Calculated properties

Calculations on orthorhombic Al9P (Pmm2) with r2SCAN meta-GGA yield a formation energy from the elements of -0.04 eV/atom.
With r2SCAN+rVV10, harmonic, we obtain for triclinic ZnCO3·5H2O (P-1) a min. optical phonon freq. at Γ (DFT-r2SCAN, neg. if imag.) of 54 1/cm, a max. phonon frequency at q = 0 (r2SCAN, without NAC) of 3702 1/cm, a r2SCAN minimum phonon frequency ω_min over cell-doubling modes (< 0 if imaginary) of 35 1/cm, a r2SCAN most negative phonon frequency (0 if no imaginary modes) of 0 1/cm, a r²SCAN maximum phonon frequency ω_max of 3703 1/cm and an average phonon frequency (r2SCAN) of 1076 1/cm.
With r2SCAN meta-GGA, we obtain for CaMn3Ge (Pm) an atomic volume of 21.2 A^3/atom.
Calculations on tetragonal zinc nitride (Zn3N2) (P42/nmc) (no spin) with r2SCAN meta-GGA yield an atomic volume of 11.6 A^3/atom.
Calculations on orthorhombic MoCoPd3P5 (Pnma) with r2SCAN+rVV10 yield an atomic volume of 14.6 A^3/atom.
With r2SCAN+rVV10, we obtain for monoclinic Ag2Be2SnS5 (P2/m) a magnetic moment of 0.00 μB/atom.
With r2SCAN meta-GGA, we obtain for tetragonal TiMn3C (P4/nmm) an atomic volume of 12.5 A^3/atom.
Calculations on ilmenite-type ZnSnO3 (R-3) with r2SCAN meta-GGA yield a mass density of 6.76 g/cm^3 and a cohesive energy (E_coh) of 4.37 eV/atom.